Simulation summary

Formula & Symmetry & Method & Result \\
\hline
SnSr2S5 & P21212 & r2SCAN & single-crystal elastic constant C44 36.7 GPa; single-crystal elastic constant C55 31.2 GPa; single-crystal elastic constant C66 25.1 GPa \\
Sc2NiPt9 & P4/mmm & r2SCAN & single-crystal elastic constant C11 312 GPa; single-crystal elastic constant C12 181 GPa; single-crystal elastic constant C13 177 GPa; single-crystal elastic constant C33 315 GPa; single-crystal elastic constant C44 106 GPa; single-crystal elastic constant C66 116 GPa \\
Zn2Sm & Imma & r2SCAN & single-crystal elastic constant C44 28.4 GPa; single-crystal elastic constant C55 45.1 GPa; single-crystal elastic constant C66 27.6 GPa \\
1:2 ordered perovskite Nb2CaBa3O9 & - & r2SCAN & single-crystal elastic constant C11 238 GPa; single-crystal elastic constant C12 79.0 GPa; single-crystal elastic constant C13 80.4 GPa; single-crystal elastic constant C33 213 GPa; single-crystal elastic constant C44 82.1 GPa; single-crystal elastic constant C14 -8.0 GPa \\
TiTaSe & P4/nmm & r2SCAN+rVV10 & single-crystal elastic constant C11 221 GPa; single-crystal elastic constant C12 79.4 GPa; single-crystal elastic constant C13 29.5 GPa; single-crystal elastic constant C33 66.2 GPa; single-crystal elastic constant C44 28.3 GPa; single-crystal elastic constant C66 103 GPa \\
AgRhLa2 & P21/m & r2SCAN & single-crystal elastic constant C44 15.9 GPa; single-crystal elastic constant C55 13.1 GPa; single-crystal elastic constant C66 21.8 GPa; single-crystal elastic constant C15 4.2 GPa; single-crystal elastic constant C25 4.8 GPa; single-crystal elastic constant C35 -1.5 GPa \\
Mn3Pd3Au2 & Cmmm & r2SCAN & single-crystal elastic constant C44 78.2 GPa; single-crystal elastic constant C55 71.6 GPa; single-crystal elastic constant C66 83.2 GPa \\
Sr2Pd4Ge3Bi & P-4m2 & r2SCAN & single-crystal elastic constant C11 121 GPa; single-crystal elastic constant C12 53.7 GPa; single-crystal elastic constant C13 82.8 GPa; single-crystal elastic constant C33 116 GPa; single-crystal elastic constant C44 25.2 GPa; single-crystal elastic constant C66 23.9 GPa \\
ZnCa2N2 & I4/mmm & r2SCAN & single-crystal elastic constant C11 163 GPa; single-crystal elastic constant C12 32.9 GPa; single-crystal elastic constant C13 44.7 GPa; single-crystal elastic constant C33 241 GPa; single-crystal elastic constant C44 29.7 GPa; single-crystal elastic constant C66 58.4 GPa \\
Cu5Si & Amm2 & r2SCAN & single-crystal elastic constant C11 288 GPa; single-crystal elastic constant C12 118 GPa; single-crystal elastic constant C13 96.9 GPa; single-crystal elastic constant C22 193 GPa; single-crystal elastic constant C23 156 GPa; single-crystal elastic constant C33 235 GPa \\
Y2PSe & R-3m & r2SCAN & single-crystal elastic constant C11 160 GPa; single-crystal elastic constant C12 42.2 GPa; single-crystal elastic constant C13 56.7 GPa; single-crystal elastic constant C33 139 GPa; single-crystal elastic constant C44 70.9 GPa; single-crystal elastic constant C14 21.6 GPa \\
hcp Pb & P63/mmc & r2SCAN & single-crystal elastic constant C11 60.7 GPa; single-crystal elastic constant C12 40.6 GPa; single-crystal elastic constant C13 32.1 GPa; single-crystal elastic constant C33 68.4 GPa; single-crystal elastic constant C44 8.1 GPa \\
Y4AlSe2 & Cmcm & r2SCAN+rVV10 & single-crystal elastic constant C11 103 GPa; single-crystal elastic constant C12 59.5 GPa; single-crystal elastic constant C13 40.0 GPa; single-crystal elastic constant C22 97.1 GPa; single-crystal elastic constant C23 55.1 GPa; single-crystal elastic constant C33 121 GPa \\
TiMnS4 & P2/m & r2SCAN+rVV10 & single-crystal elastic constant C44 6.6 GPa; single-crystal elastic constant C55 4.7 GPa; single-crystal elastic constant C66 53.5 GPa; single-crystal elastic constant C15 1.5 GPa; single-crystal elastic constant C25 -1.4 GPa; single-crystal elastic constant C35 0.1 GPa \\
Rb5GeP3 & Pnma & r2SCAN+rVV10 & single-crystal elastic constant C44 10.0 GPa; single-crystal elastic constant C55 8.6 GPa; single-crystal elastic constant C66 11.8 GPa \\
C20H20Cl2CoN4O10 & P-1 & r2SCAN+rVV10 & single-crystal elastic constant C11 25.3 GPa; single-crystal elastic constant C12 11.5 GPa; single-crystal elastic constant C13 16.6 GPa; single-crystal elastic constant C22 29.1 GPa; single-crystal elastic constant C23 30.1 GPa; single-crystal elastic constant C33 62.8 GPa \\
BiLaCa & I4/mmm & r2SCAN+rVV10 & single-crystal elastic constant C11 66.3 GPa; single-crystal elastic constant C12 12.6 GPa; single-crystal elastic constant C13 26.5 GPa; single-crystal elastic constant C33 96.0 GPa; single-crystal elastic constant C44 28.5 GPa; single-crystal elastic constant C66 27.5 GPa \\
Al5Cu5Y2 & Pmmm & r2SCAN & single-crystal elastic constant C44 68.9 GPa; single-crystal elastic constant C55 87.6 GPa; single-crystal elastic constant C66 81.7 GPa \\
Na2BeF4 & P21/c & r2SCAN & single-crystal elastic constant C44 23.2 GPa; single-crystal elastic constant C55 20.1 GPa; single-crystal elastic constant C66 22.4 GPa; single-crystal elastic constant C15 -6.1 GPa; single-crystal elastic constant C25 4.3 GPa; single-crystal elastic constant C35 -2.4 GPa \\
Cu9Ni2La3 & Immm & r2SCAN & single-crystal elastic constant C44 27.0 GPa; single-crystal elastic constant C55 36.6 GPa; single-crystal elastic constant C66 34.7 GPa \\
Ca3Pd4Al7 & C2/m & r2SCAN & single-crystal elastic constant C44 56.3 GPa; single-crystal elastic constant C55 28.8 GPa; single-crystal elastic constant C66 40.6 GPa; single-crystal elastic constant C15 -12.0 GPa; single-crystal elastic constant C25 3.2 GPa; single-crystal elastic constant C35 8.9 GPa \\
LaAgSnSe3 & P21/m & r2SCAN+rVV10 & single-crystal elastic constant C46 -3.1 GPa \\
C6H14Cl6N2Pt & R-3m & r2SCAN+rVV10 & single-crystal elastic constant C11 33.1 GPa; single-crystal elastic constant C12 13.3 GPa; single-crystal elastic constant C13 10.8 GPa; single-crystal elastic constant C33 60.2 GPa; single-crystal elastic constant C44 7.1 GPa; single-crystal elastic constant C14 -4.5 GPa \\
Sc3Mn3S8 & C2/m & r2SCAN & single-crystal elastic constant C44 25.5 GPa; single-crystal elastic constant C55 27.1 GPa; single-crystal elastic constant C66 26.8 GPa; single-crystal elastic constant C15 -7.9 GPa; single-crystal elastic constant C25 7.7 GPa; single-crystal elastic constant C35 1.4 GPa \\